Simulation summary

formula, system, functional, remark, ⁹⁵Mo Fermi-contact hyperfine constant [MHz], molybdenum-95 axial hyperfine coupling b (A∥ = a + 2b) [MHz]
bixbyite In2O3, "Si–Mo complex (Si(In)–Mo(In)), charge +2, spin 1, on the In site with 6 O at a mean 2.19 Å and the In site with 6 O at a mean 2.19 Å, about C1 symmetry, nucleus: Mo with 6 O at 1.92 to 2.27 Å, part of the defect and with the most spin", PBEsol on HSE06 geometries, "transition-metal guests' couplings missed their lab check; the orbital term is left out, and may be large", 34.5, -8.15